First-principles data

Ba2Ge3 (space group Imm2)
functional: r²SCAN
Bader volume averaged over Ba sites: 30.3 Å3
Bader volume averaged over Ge sites: 33.3 Å3

RbIn2TaCl8 (space group P2/m)
functional: r²SCAN+rVV10
Bader volume averaged over Rb sites: 28.7 Å3
Bader volume averaged over In sites: 30.4 Å3
Bader volume averaged over Ta sites: 11.0 Å3
Bader volume averaged over Cl sites: 31.7 Å3